Computed values

## monoclinic HfO2 (P21/c), La on Hf's site next to N on O's site, charge -1, spin 1/2, on the O site with 4 Hf at a mean 2.20 Å, about C1 symmetry, nucleus: O with 4 Hf at 2.11 to 2.32 Å, 2.58 Å from the atom with the most spin
HSE06 results
remark: this charge is never the stable one
¹⁷O A-tensor eigenvalue of smallest magnitude: -9.27 MHz
¹⁷O principal hyperfine coupling constant (middle by magnitude): -9.40 MHz
¹⁷O A-tensor eigenvalue of largest magnitude: -26.2 MHz
core spin-polarisation contribution to A_iso(¹⁷O): 4.30 MHz